First-principles data

With ωB97M-V//r2SCAN+rVV10, we obtain for Ta(NMe2)5 adsorbed on bare β-Ga2O3(010) (intact molecule, surface coverage 0.73 nm^-2) (remark: not checked against measurements; partly dissociated, with a bond stretched by over 18%; the surface is metastable, as it has a lower form; at best metastable, as a reacted form is lower in r2SCAN+rVV10) a ΔE_ads (negative means binding) of -3.66 eV.
Calculations on an In atom (bonded to 5 O at 2.07 to 2.23 Å) in amorphous In-Ga-Zn-O (In:Ga:Zn = 2:1:2) (quenched, defect-free, sample ID 2) with LAK on r2SCAN geometries (remark: such values missed their lab check, which had only other elements; a learned potential made the glass) yield an indium-115 quadrupolar coupling C_Q of 260 MHz.